r2SCAN+rVV10 run on CuAu-type LiBi finished: ω_p,mid/ω_p,max (principal values) = 1
r2SCAN run on Sr2Nb2O5 [P4/mmm] finished: ω_p,mid/ω_p,max (principal values) = 0.71, imaginary part of the interband dielectric function averaged over 800–2500 nm = 18.5, mean absorption cross section per unit volume of a small sphere in water at wavelengths from 700 to 1350 nm = 18.7 μm² per μm³, mean absorption cross section per unit volume of a small sphere in water at wavelengths from 400 to 700 nm = 36.4 μm² per μm³
r2SCAN run on B24 Ba3 Th1 [Im-3m] finished: ω_p,mid/ω_p,max (principal values) = 1
r2SCAN run on Mo1 Na1 O3 [Pnma] finished: ω_p,mid/ω_p,max (principal values) = 0.98, color coordinate difference a* − b* = -5
r2SCAN+rVV10 run on BaHgSn [P63/mmc] (remark: only rough, in a semimetal) finished: ω_p,mid/ω_p,max (principal values) = 1
r2SCAN run on Au7 Rb3 [Cmmm] finished: ω_p,mid/ω_p,max (principal values) = 0.60
r2SCAN+rVV10 run on Lu2 O2 Pb1 [I4/mmm] finished: ω_p,mid/ω_p,max (principal values) = 1
r2SCAN run on Hg1 Na1 [Cmmm] finished: ω_p,mid/ω_p,max (principal values) = 0.93
r2SCAN run on Au3 Sr4 [I-43d] finished: ω_p,mid/ω_p,max (principal values) = 1
r2SCAN run on Y2NiO2 [I4/mmm] (remark: only rough, in a semimetal) finished: ω_p,mid/ω_p,max (principal values) = 1
r2SCAN run on Al6 Au2 Pt1 [P-3m1] finished: ω_p,mid/ω_p,max (principal values) = 1
r2SCAN run on Na2 Sb1 [P-62m] finished: ω_p,mid/ω_p,max (principal values) = 0.06
r2SCAN+rVV10 run on HgTaS2 [Pmc21] finished: ω_p,mid/ω_p,max (principal values) = 0.53
r2SCAN run on Bi1 Sn2 Te2 [I4/mmm] (remark: only rough, in a semimetal) finished: ω_p,mid/ω_p,max (principal values) = 0.98
r2SCAN+rVV10 run on KCuTiTe3 [Cmcm], wavelength: 633, thickness: 10 (remark: only rough, in a semimetal) finished: ω_p,mid/ω_p,max (principal values) = 0.75
r2SCAN run on Ge1 Li1 Mg1 Pt1 [F-43m] finished: ω_p,mid/ω_p,max (principal values) = 1
r2SCAN run on Hf1 N6 [P63/m] finished: ω_p,mid/ω_p,max (principal values) = 0.81
r2SCAN+rVV10 run on Se3 Sn1 Tl4 [I4/mcm] (remark: only rough, in a semimetal) finished: ω_p,mid/ω_p,max (principal values) = 0.45
r2SCAN run on Ba1 Hg2 Li3 [P6/mmm] finished: ω_p,mid/ω_p,max (principal values) = 0.78
r2SCAN+rVV10 run on Bi2 Pb1 Te2 [P-3m1] (remark: only rough, in a semimetal) finished: ω_p,mid/ω_p,max (principal values) = 1